Calculated properties

Crystal  Space group  System  Functional  Remark  Result
(11-20)-oriented hexagonal SrCuP surface  P63/mmc  6.2 Å thick film  GGA-PBE  -  average distance from each atom to its closest neighbor 2.533 Å; vertical distance between the film's topmost and bottommost nuclei 4.238 Å; minimum interatomic distance 2.263 Å
AgCuAs2Te2  Pmn21  (100) surface, 4.4 Å film  GGA-PBE  -  average distance from each atom to its closest neighbor 2.491 Å; vertical distance between the film's topmost and bottommost nuclei 2.978 Å; minimum interatomic distance 2.358 Å
CrWMo2As4I4  -  2D sheet  DFT-LDA  -  average distance from each atom to its closest neighbor 2.571 Å; z_max − z_min of the atomic positions 10.08 Å; lattice constant a 3.360 Å; lattice parameter b 6.054 Å; average distance from W to its 8 nearest neighbors 2.677 Å; average distance from Cr to its 8 nearest neighbors 2.614 Å
(11-20)-oriented trigonal ordered In0.5Ga0.5N surface  P3m1  6.7 Å thick film  GGA-PBEsol  -  average distance from each atom to its closest neighbor 1.940 Å; vertical distance between the film's topmost and bottommost nuclei 5.349 Å; minimum interatomic distance 1.847 Å
(010)-oriented aragonite-type LaBO3 surface  -  10.2 Å thick film  GGA-PBEsol  -  average distance from each atom to its closest neighbor 1.571 Å; vertical distance between the film's topmost and bottommost nuclei 9.714 Å; minimum interatomic distance 1.341 Å
(10-10)-oriented rhombohedral PtAu surface  R-3m  4.9 Å thick film  GGA-PBE  -  average distance from each atom to its closest neighbor 2.692 Å; vertical distance between the film's topmost and bottommost nuclei 3.249 Å; minimum interatomic distance 2.659 Å
(11-20)-oriented rhombohedral ordered In0.5Ga0.5Te surface  R-3m  6.4 Å thick film  GGA-PBEsol  -  average distance from each atom to its closest neighbor 2.809 Å; vertical distance between the film's topmost and bottommost nuclei 5.330 Å
(110)-oriented orthorhombic SnS surface  Pnma  5.6 Å thick film  GGA-PBEsol  -  average distance from each atom to its closest neighbor 2.511 Å; vertical distance between the film's topmost and bottommost nuclei 4.416 Å; minimum interatomic distance 2.388 Å
(111)-oriented cuprite-type Ag2O surface  -  8.1 Å thick film  GGA-PBEsol  -  average distance from each atom to its closest neighbor 2.045 Å; vertical distance between the film's topmost and bottommost nuclei 6.724 Å; minimum interatomic distance 2.017 Å
(100)-oriented monoclinic AgIn surface  C2/m  14.4 Å thick film  GGA-PBE  -  average distance from each atom to its closest neighbor 2.939 Å; vertical distance between the film's topmost and bottommost nuclei 13.06 Å; minimum interatomic distance 2.883 Å
(010)-oriented orthorhombic CaCdZn surface  Ima2  8.0 Å thick film  GGA-PBE  -  average distance from each atom to its closest neighbor 2.861 Å; vertical distance between the film's topmost and bottommost nuclei 6.964 Å; minimum interatomic distance 2.663 Å
(010)-oriented orthorhombic NbWO4 surface  Cmmm  14.2 Å thick film  GGA-PBE  -  average distance from each atom to its closest neighbor 1.979 Å; vertical distance between the film's topmost and bottommost nuclei 13.82 Å; minimum interatomic distance 1.875 Å
(110)-oriented rutile SnO2 surface  -  10.2 Å thick film  GGA-PBE  -  average distance from each atom to its closest neighbor 2.047 Å; vertical distance between the film's topmost and bottommost nuclei 9.486 Å; minimum interatomic distance 2.009 Å
(100)-oriented orthorhombic BaZnOS surface  Cmcm  3.9 Å thick film  GGA-PBEsol  -  average distance from each atom to its closest neighbor 2.145 Å; vertical distance between the film's topmost and bottommost nuclei 3.126 Å; minimum interatomic distance 1.869 Å
(010)-oriented orthorhombic ordered W0.5Mo0.5Ge0.5Si1.5 surface  Amm2  6.8 Å thick film  GGA-PBEsol  -  average distance from each atom to its closest neighbor 2.542 Å; vertical distance between the film's topmost and bottommost nuclei 4.986 Å; minimum interatomic distance 2.474 Å
(11-20)-oriented trigonal ordered ZnSe0.5Te0.5 surface  P3m1  8.4 Å thick film  r²SCAN  -  average distance from each atom to its closest neighbor 2.454 Å; vertical distance between the film's topmost and bottommost nuclei 6.954 Å; minimum interatomic distance 2.373 Å
(010)-oriented monoclinic FeCo2Pt surface  C2/m  3.9 Å thick film  DFT-LDA  -  average distance from each atom to its closest neighbor 2.351 Å; vertical distance between the film's topmost and bottommost nuclei 2.651 Å; minimum interatomic distance 2.219 Å
(110)-oriented orthorhombic LaBi2 surface  Cmce  9.2 Å thick film  GGA-PBEsol  -  average distance from each atom to its closest neighbor 3.187 Å; vertical distance between the film's topmost and bottommost nuclei 7.004 Å; minimum interatomic distance 3.077 Å
FeB-type TiSi  Pnma  (010) surface, 10.9 Å film  GGA-PBEsol  -  average distance from each atom to its closest neighbor 2.443 Å; vertical distance between the film's topmost and bottommost nuclei 9.244 Å; minimum interatomic distance 2.360 Å
(100)-oriented monoclinic Ru2Cu3Al5 surface  C2/m  12.1 Å thick film  GGA-PBEsol  -  average distance from each atom to its closest neighbor 2.476 Å; vertical distance between the film's topmost and bottommost nuclei 10.90 Å; minimum interatomic distance 2.385 Å
(010)-oriented orthorhombic MgSiAs2 surface  Pna21  12.6 Å thick film  GGA-PBE  -  average distance from each atom to its closest neighbor 2.412 Å; vertical distance between the film's topmost and bottommost nuclei 11.39 Å; minimum interatomic distance 2.247 Å
(001)-oriented rock salt CaS surface  Fm-3m  8.5 Å thick film  GGA-PBEsol  -  average distance from each atom to its closest neighbor 2.787 Å; vertical distance between the film's topmost and bottommost nuclei 5.686 Å; minimum interatomic distance 2.753 Å
(0001)-oriented trigonal Te surface  P3121  7.9 Å thick film  GGA-PBE  doubtful  average distance from each atom to its closest neighbor 2.785 Å; minimum interatomic distance 2.785 Å
(11-20)-oriented ilmenite-type MgTiO3 surface  -  5.1 Å thick film  GGA-PBE  -  average distance from each atom to its closest neighbor 1.894 Å; vertical distance between the film's topmost and bottommost nuclei 4.228 Å; minimum interatomic distance 1.812 Å
(010)-oriented orthorhombic Ga2AlP2As surface  Imm2  3.9 Å thick film  GGA-PBEsol  -  average distance from each atom to its closest neighbor 2.309 Å; vertical distance between the film's topmost and bottommost nuclei 4.279 Å; minimum interatomic distance 2.277 Å
monoclinic TiSn2Se6  C2/m  2D sheet, 1 monolayer  PBE+D3(BJ)  -  average distance from each atom to its closest neighbor 2.634 Å; z_max − z_min of the atomic positions 3.247 Å; lattice constant a 3.682 Å; lattice parameter b 19.71 Å
(110)-oriented cubic BeOs2Si surface  Fm-3m  8.1 Å thick film  GGA-PBEsol  -  average distance from each atom to its closest neighbor 2.446 Å; vertical distance between the film's topmost and bottommost nuclei 6.133 Å; minimum interatomic distance 2.430 Å
(11-20)-oriented rhombohedral PdPtTe2 surface  R3m  8.0 Å thick film  GGA-PBE  -  average distance from each atom to its closest neighbor 2.613 Å; vertical distance between the film's topmost and bottommost nuclei 6.377 Å; minimum interatomic distance 2.594 Å
TiPdSi2  P21/m  (010) surface, 3.5 Å film  GGA-PBEsol  -  average distance from each atom to its closest neighbor 2.454 Å; vertical distance between the film's topmost and bottommost nuclei 2.183 Å; minimum interatomic distance 2.317 Å
(10-10)-oriented hexagonal FeSe surface  P63mc  10.1 Å thick film  GGA-PBE  not the ground state  average distance from each atom to its closest neighbor 2.347 Å; vertical distance between the film's topmost and bottommost nuclei 7.510 Å; minimum interatomic distance 2.291 Å
(100)-oriented tetragonal SrAuSi3 surface  I4mm  4.4 Å thick film  r²SCAN  -  average distance from each atom to its closest neighbor 2.654 Å; vertical distance between the film's topmost and bottommost nuclei 2.645 Å; minimum interatomic distance 2.464 Å
Zn2STe  R3m  (11-20) surface, 8.1 Å film  GGA-PBEsol  -  average distance from each atom to its closest neighbor 2.356 Å; vertical distance between the film's topmost and bottommost nuclei 7.000 Å; minimum interatomic distance 2.260 Å